DFT results

rev-vdW-DF2 gives the reaction of adsorbed HCOOH with adsorbed F to give adsorbed HCOO and adsorbed HF on Ru(0001) pre-covered with 11.8 F atoms per nm² (1.02 nm² cell) (remark: this method missed its lab check on clean surfaces' barriers; only an estimate, as no saddle converged; it binds differently on the clean surface) a transition-state destabilization relative to the clean surface, both energies referenced to the gas (positive = less stable) of 1.63 eV.

rev-vdW-DF2 gives the reaction Al(CH3)2Cl* → Al(CH3)2* + Cl* on Al/Ni-terminated NiAl(110) precovered with 1.2 iPr-amd per nm² (1.64 nm² cell, iPr-amd: N,N'-diisopropylacetamidinate) (remark: this method missed its lab check on clean surfaces' barriers; the clean surface's cell may differ in width) a transition-state destabilization relative to the clean surface, both energies referenced to the gas (positive = less stable) of 0.42 eV.

rev-vdW-DF2 gives the reaction SiCl4* → SiCl3* + Cl* on Si-terminated tetragonal MoSi2(112) precovered with 1.8 C6H6 per nm² (1.65 nm² cell) (remark: this method missed its lab check on clean surfaces' barriers; the clean surface's cell may differ in width) a transition-state destabilization relative to the clean surface, both energies referenced to the gas (positive = less stable) of -0.30 eV.

r2SCAN+rVV10//rev-vdW-DF2 predicts that the reaction Ir(EtCp)(chd)* + O* → Ir(cyclo[CH2CHCHCHCHCH])(EtCp)* + OH* on Ir(211) precovered with 7.7 O per nm² (1.82 nm² cell, chd: 1,3-cyclohexadiene) (remark: the same calculation in rev-vdW-DF2 missed its lab check on clean surfaces' barriers; the clean surface's cell may differ in width; it binds differently on the clean surface) has a transition-state destabilization relative to the clean surface, both energies referenced to the gas (positive = less stable) of 3.48 eV.

optB88-vdW//rev-vdW-DF2 gives the reaction IrF6* → IrF5* + F* on Al/Ir-terminated IrAl(110) precovered with 3.9 Al per nm² (1.02 nm² cell) (remark: the same calculation in rev-vdW-DF2 missed its lab check on clean surfaces' barriers; only an estimate, as no saddle converged; the clean surface's value is doubtful; the top lies below the separated reactants or products) a transition-state destabilization relative to the clean surface, both energies referenced to the gas (positive = less stable) of -3.55 eV.

rev-vdW-DF2 gives the decomposition of surface-bound HCHO to surface-bound CH$_2$ and O on Mo(110) with 2.9 coadsorbed (CH$_3$)$_3$CN per nm² (1.75 nm² cell) (remark: this method missed its lab check on clean surfaces' barriers; the clean surface's cell may differ in width) a transition-state destabilization relative to the clean surface, both energies referenced to the gas (positive = less stable) of 0.26 eV.

optB88-vdW//rev-vdW-DF2 gives the reaction AlCl3* → AlCl2* + Cl* on Al-terminated RuAl(100) precovered with 11.2 CO per nm² (1.07 nm² cell) (remark: the same calculation in rev-vdW-DF2 missed its lab check on clean surfaces' barriers; the saddle has no imaginary mode on a rigid slab; the layer rearranges into a higher form than its reference, and a lower one may exist; it binds differently on the clean surface; the clean surface's value is doubtful) a transition-state destabilization relative to the clean surface, both energies referenced to the gas (positive = less stable) of 3.50 eV.

rev-vdW-DF2 predicts that the decomposition of SiHCl$_3$* to SiHCl$_2$* + Cl* over silicon-terminated TaSi$_2$(10$\bar{1}$2) with preadsorbed bromine (7.9 atoms/nm²) (1.53 nm² cell) (remark: this method missed its lab check on clean surfaces' barriers; the layer has a lower arrangement that the search missed; the surface itself rearranges; the layer rearranges into a higher form than its reference, and a lower one may exist; may include a further rebuilding of the surface; only an estimate, as no saddle converged; it binds differently on the clean surface) has a transition-state destabilization relative to the clean surface, both energies referenced to the gas (positive = less stable) of 2.07 eV.

r2SCAN+rVV10//rev-vdW-DF2 predicts that the decomposition of surface-bound H$_2$O to surface-bound OH and H on Rh(111) with 3.0 coadsorbed CH$_2$CHCH$_2$ per nm² (1.01 nm² cell) (remark: the same calculation in rev-vdW-DF2 missed its lab check on clean surfaces' barriers; the slab's lower magnetic state isn't used; it binds differently on the clean surface) has a transition-state destabilization relative to the clean surface, both energies referenced to the gas (positive = less stable) of -0.07 eV.

RPBE//rev-vdW-DF2 predicts that Si$_3$H$_8$* → SiH$_3$SiHSiH$_3$* + H* on Co/Si-terminated CoSi(100) with 4.3 preadsorbed PF$_3$ per nm² (1.17 nm² cell) (remark: the clean surface's value is doubtful; further bonds break past the saddle) has a transition-state destabilization relative to the clean surface, both energies referenced to the gas (positive = less stable) of 3.76 eV.

RPBE//rev-vdW-DF2 gives the reaction Al(N(CH3)2)* → Al* + N(CH3)2* on Al/Rh-terminated RhAl(110) precovered with 5.9 P per nm² (1.01 nm² cell) (remark: the barrier may be too high, as the path starts above the reactants' lowest state; the surface itself rearranges) a transition-state destabilization relative to the clean surface, both energies referenced to the gas (positive = less stable) of -0.42 eV.

optB88-vdW//rev-vdW-DF2 predicts that Al(C$_2$H$_5$)$_3$* → Al(C$_2$H$_5$)$_2$* + C$_2$H$_5$* on Cl-precovered, Al-terminated Al$_3$Ta(110) (7.2 Cl/nm²) (1.4 nm² cell) (remark: the same calculation in rev-vdW-DF2 missed its lab check on clean surfaces' barriers; the barrier may be far too high, as the path may not begin at the reactant's lowest pose; the surface itself rearranges; counts from the reactant's rearranged layer; the top may be too high, as its layer is in a higher form than the reactant's; may include a further rebuilding of the surface; it binds differently on the clean surface; the clean surface's value is doubtful) has a transition-state destabilization relative to the clean surface, both energies referenced to the gas (positive = less stable) of 0.92 eV.